Task: estimate the MACE-MPA-0 (machine-learned potential) result for a neutral selenium vacancy (site 1 of 3) in Mo3VS5Se3 (space group Pm) (24-atom cell, from the pure elements) (remark: doubtful: it includes the strain energy of another functional's geometry).
Answer: energy of formation 2.04 eV

Q: What does DFT-PBEsol give for a neutral B interstitial in LaYSbO2 (space group I4mm) (25-atom cell, from the pure elements)?
A: The energy of formation is 1.70 eV.

Q: What does hybrid DFT (HSE06) give for a neutral lanthanum antisite on the platinum site (next to 2 Zn) in La3Pt4Zn4 (space group C2/m) (33-atom cell, from the pure elements) (remark: doubtful: it includes the strain energy of another functional's geometry)?
A: The energy of formation is 3.58 eV.

Task: estimate the PET-OMat-S (machine-learned potential) result for a neutral indium vacancy (site 6 of 7) in In7GaP7As (space group Pm) (32-atom cell, from the pure elements).
Answer: energy of formation 3.84 eV

Task: estimate the BEEF-vdW result for a neutral silver vacancy (site 1 of 2) in CrAu12Ag3 (space group P4/mmm) (32-atom cell, from the pure elements) (remark: doubtful: it includes the strain energy of another functional's geometry).
Answer: energy of formation 0.04 eV

Q: What does N12 give for a neutral fluorine interstitial defect in RbPb2Br5 (space group I4/mcm) (32-atom cell, from the pure elements) (remark: doubtful: it includes the strain energy of another functional's geometry)?
A: The energy of formation is -0.93 eV.

Task: estimate the PET-OMAD-S (machine-learned potential) result for a neutral titanium antisite on the tantalum site in TiTa2NbMo4 (space group R-3m) (32-atom cell, from the pure elements).
Answer: energy of formation 0.26 eV

Q: What does hybrid DFT (HSE06) give for a neutral molybdenum antisite on the selenium site (site 7 of 8) in Ta2WMoSe8 (space group P1) (24-atom cell, from the pure elements) (remark: doubtful: it includes the strain energy of another functional's geometry)?
A: The energy of formation is 4.03 eV.

Task: estimate the DFT-PBEsol result for a neutral argon interstitial defect in Li3ClI2 (space group Imm2) (30-atom cell, from the pure elements).
Answer: energy of formation 0.90 eV

Task: estimate the DFT-PBEsol result for a neutral zinc antisite on the magnesium site in MgLaCuZn (space group F-43m) (32-atom cell, from the pure elements).
Answer: energy of formation 0.30 eV

Task: estimate the SOGGA result for a neutral H interstitial in Ba3Nb4O12 (space group Im-3m) (38-atom cell, from the pure elements) (remark: doubtful: it includes the strain energy of another functional's geometry).
Answer: energy of formation 0.66 eV

Q: What does MACE-MPA-0 (machine-learned potential) give for a neutral hydrogen interstitial defect in PtNi3Zn4 (space group Pmmm) (32-atom cell, from the pure elements)?
A: The energy of formation is 0.29 eV.

Task: estimate the DFT (r2SCAN) result for a neutral oxygen vacancy (6-fold site) in potassium metaborate (space group R-3c) (48-atom cell, from the pure elements).
Answer: energy of formation 6.54 eV

Task: estimate the MACE-MPA-0 (machine-learned potential) result for a neutral hafnium vacancy (site 3 of 3) in Hf6NbC7 (space group R-3m) (42-atom cell, from the pure elements).
Answer: energy of formation 7.93 eV

Q: What does PET-OMat-S (machine-learned potential) give for a neutral argon interstitial defect in Cu2SiSe3 (space group Imm2) (30-atom cell, from the pure elements)?
A: The energy of formation is 3.58 eV.

Task: estimate the MACE-MPA-0 (machine-learned potential) result for a neutral titanium antisite on the iron site in Ti2FeRh2CuAl2 (space group P-4m2) (32-atom cell, from the pure elements).
Answer: energy of formation 0.78 eV

Task: estimate the hybrid DFT (HSE06) result for a neutral Sc-on-Sb antisite in SrScSb (space group P4/nmm) (24-atom cell, from the pure elements) (remark: doubtful: it includes the strain energy of another functional's geometry).
Answer: energy of formation 4.72 eV

Q: What does r²SCAN+D3(BJ) give for a neutral lithium antisite on the thallium site in Na2LiTlCl6 (space group R3) (40-atom cell, from the pure elements) (remark: doubtful: it includes the strain energy of another functional's geometry)?
A: The energy of formation is 1.10 eV.

Task: estimate the hybrid DFT (HSE06) result for a neutral oxygen vacancy (site 5 of 5) in MgCdZn3O5 (space group Cm) (30-atom cell, from the pure elements) (remark: doubtful: it includes the strain energy of another functional's geometry).
Answer: energy of formation 3.19 eV

Q: What does PET-OMat-S (machine-learned potential) give for a neutral Mg-on-Ir antisite in Mg2IrCu3 (space group R-3m) (24-atom cell, from the pure elements)?
A: The energy of formation is 1.14 eV.

Task: estimate the N12 result for a neutral selenium antisite on the copper site in CuGePSe (space group R3m) (28-atom cell, from the pure elements) (remark: doubtful: it includes the strain energy of another functional's geometry).
Answer: energy of formation 2.28 eV

Task: estimate the optB88-vdW result for a neutral strontium self-interstitial in Sr3Rh2Zn (space group R-3c) (24-atom cell, from the pure elements) (remark: doubtful: it includes the strain energy of another functional's geometry).
Answer: energy of formation 1.60 eV

Q: What does DFT (r2SCAN) give for a neutral B vacancy in CaCuBN (space group P4/nmm) (32-atom cell, from the pure elements)?
A: The energy of formation is 2.60 eV.

Task: estimate the DFT (LDA) result for a neutral nitrogen vacancy in Zr3TaC2N2 (space group R-3m) (32-atom cell, from the pure elements) (remark: doubtful: it includes the strain energy of another functional's geometry).
Answer: energy of formation 4.27 eV